DFT results

r²SCAN gives N_O near the a-HfO2/a-InGaZn4O7 interface (2.8 Å into the amorphous HfO2 from interface 2, at a site bonded to 3 Hf + 1 Zn) (remark: one site in one model; shallow levels aren't counted; includes a wider rearrangement of the stack; a more oxidized form may be more stable) a stable charge state at the VBM of amorphous InGaZn4O7 of 5 e and a q at E_F = E_CBM of amorphous InGaZn4O7 of -1 e.